First-principles data

1. Si vacancy near the interface of pseudomorphic Si₀.₇₅Ge₀.₂₅ on Si(001), 0.7 Å into the Si from interface 1, at a site bonded to 4 Si: r²SCAN (remark: one site in one model; one charge is only metastable; a nearby site is lower; a lower state of another sort isn't counted; the same calculation in HSE06 missed its lab check) E(+2/+1) − E_V, with E_V of Si₀.₇₅Ge₀.₂₅ -0.28 eV, E(+1/0) − E_V, with E_V of Si₀.₇₅Ge₀.₂₅ -0.17 eV
2. shorted thin-film capacitor of wurtzite-structured Al₀.₇₅Sc₀.₂₅N(0001) with Si-terminated NiSi₂(111) as top and bottom electrodes, 8 cation planes thick, ordered alloy with zigzag chains of the rarer cation, fluorite-type NiSi2 strained to fit the film, abrupt single-domain model, planes counted from the interface that the polarization points away from: r2SCAN+rVV10 (remark: not checked against measurements) mean QTAIM charge of the cations in cation plane 7 2.26 e, mean QTAIM charge of the cations in cation plane 8 2.19 e
3. a-InGaZnO (In:Ga:Zn = 4:1:1), O atom (bonded to 3 In and 1 Zn; 2.57 Å from the defect) at an O vacancy holding one H (charge -1; as H on metal; the missing O was bonded to 4 In; nearest metals Ga at 1.7 Å, In at 1.7 Å, In at 1.8 Å, In at 3.2 Å and Zn at 3.6 Å): LAK on r2SCAN geometries (remark: such values missed their lab check; a learned potential made the glass; it may ionize in a larger cell; metals trap two of the electrons, and in HSE06 such forms are almost never as stable as charge +1) ¹⁷O quadrupole coupling constant (C_Q) 1.29 MHz
4. a free-standing (011) film of 8 cation layers cut from monoclinic (P21/c) ZrO2, 1×2 cell, bare: r2SCAN+rVV10 (remark: the same calculation in HSE06 missed its lab check; the k-mesh can miss a band edge) depth of the bulk valence band maximum below the average of the two surface vacuum levels 6.29 eV
5. clean (0001) surface of cobalt, Al atom (in CH3Al; bonded to C, and to 3 Co of the surface) of reacted AlMe2Cl (split into CH3Al (on Co), CH3 (on Co) and Cl (on Co)), coverage 1.19 per nm²: r2SCAN ΔSCF on r2SCAN+rVV10 geometries (remark: not checked against measurements; other products may be lower) Al 2p3/2 binding energy shift relative to Al bonded to 2 C and Cl in gas-phase AlMe2Cl, with the work function of the adsorbate-free surface added -2.97 eV, initial-state part of the Al 2p3/2 shift (relative to Al bonded to 2 C and Cl in gaseous AlMe2Cl, after adding the adsorbate-free surface's work function) 0.59 eV, final-state (screening) part of the Al 2p3/2 shift (relative to Al bonded to 2 C and Cl in gaseous AlMe2Cl, after adding the adsorbate-free surface's work function) -3.56 eV
6. interstitial Ni in amorphous Al₂O₃, charge +2, Fermi level at mid-gap, mean over cells' lowest sites: DD-PBE0 on r2SCAN geometries (remark: not checked against measurements; a learned potential made the glass; the glass settled further in some cells; this method may prefer other sites) incorporation energy relative to an isolated Ni atom -3.33 eV
7. gas-phase reaction e + AsH₂Cl → AsHCl + H⁺ + 2e: B2GP-PLYP-D3(BJ)//ωB97X-D3(BJ) (remark: not checked against measurements) minimum energy thermochemically required for the reaction at 0 K 16.43 eV
8. zircon-type HfSiO₄, missing hafnium atom, charge +2, spin 1, about C2 symmetry, nucleus: Si with 4 O at 1.60 to 1.70 Å, 1.7 Å from the atom with the most spin, mean of 2 alike: r2SCAN on HSE06 geometries (remark: the state is in doubt) atomic spin population (Voronoi partitioning) -0.009 electrons
9. unmodified WO₃(001) in the monoclinic phase, ordered monolayer of the alcohol C18H38O (R-OH → RO* + H*, R = octadecyl, H* on a surface anion), 3.69 molecules per nm², 2 per cell: optB88-vdW on rev-vdW-DF2 geometries (remark: not checked against measurements; protons moved, so the layer isn't quite the equation's product) monolayer formation energy per molecule from the uncoated substrate and the vapor (negative values favorable) -3.36 eV
10. lanthanum-doped wurtzite Al₀.₈₃Sc₀.₁₇N (12.5% of cation sites), stress-free, one quasi-random Al34Sc8La6N48 cell, single domain: GGA-PBEsol (remark: the same calculation in r2SCAN+rVV10 missed its lab check) d33 17.8 pm/V, d31 -7.3 pm/V, d15 -6.9 pm/V, piezoelectric strain coefficient d33,f of a laterally clamped film, along c 10.12 pm/V
11. one Ne atom on free-standing graphene with a six-atom hole (one ring): r2SCAN+rVV10 (remark: r2SCAN+rVV10 missed its lab check on the few such cases measured) permeation TS energy (gas-phase reference) 0.068 eV, adsorption energy at the physisorption minimum (negative for binding) -0.061 eV, energy difference between the permeation transition state and the physisorbed state 0.129 eV
12. B interstitial at the Σ5 (310)/[001] symmetric tilt GB in NiSi₂ (fluorite structure), one solute atom per 0.92 nm²: r²SCAN (remark: not checked against measurements) energy of the solute at its most stable segregation site minus that at an interstitial site in bulk NiSi₂ -3.47 eV